Calculated properties

Ti(N(CH3)2)4/SiH2Cl2 thermal ALD of TiSi2 on Si/Ti-terminated C54-TiSi2(131) (a < b < c setting) (doses: 10 Pa for 2 s then 100 Pa for 10 s, with 5 s purges) was studied in a mean-field microkinetic model on r2SCAN+rVV10//rev-vdW-DF2 (worse than guessing on published processes) (remark: this model missed its lab check; the model has no sink for the precursor's carbon, so any that stays limits growth; saturation is unsure, as dense layers rebuild the surface; no growth of TiSi2, with solid SiC favoured; that may be false, as this functional puts deposition too far uphill), where its net Si gain per ALD cycle at a substrate temperature of 100 °C equals 0.00 atoms/nm² and its net Ti gain per ALD cycle at a substrate temperature of 100 °C equals 0.00 atoms/nm².